The band of the skeletal bend at N bonded to two C and two Ru (mixed with the rock of CH3 bonded to N; symmetric Ru-N stretch of N bonded to two C and two Ru; the highest in wavenumber of 3 such; one mode per cell) at the reacting site before the step NMe2* → NMe* + CH3* (earlier: NMe2 is adsorbed alone) on bare Ru(0001) (1.0 nm² cell) was studied in rev-vdW-DF2 (remark: not checked against measurements), where its IR intensity per cell from the dynamic dipole normal to the surface equals 0.1 km/mol.

Within rev-vdW-DF2, the band of the Si-H stretch of SiH2 bonded to two O (the higher in wavenumber of 2 such; one mode per cell) at the reacting site after the step O-H* + O-SiH2(NHtBu)* → (O)2SiH2* + tBuNH2 (earlier: SiH2(NHtBu)2 binds at O-H and loses NHtBu as tBuNH2) on amorphous InGaZnO$_{4}$ surface carrying 6.9 × 10¹⁴ OH/cm² (1.2 nm² cell) (remark: not checked against measurements; one small patch, and a learned potential made the glass; the product may have lower forms) is found to have an IR intensity per cell from the dynamic dipole normal to the surface of 96 km/mol.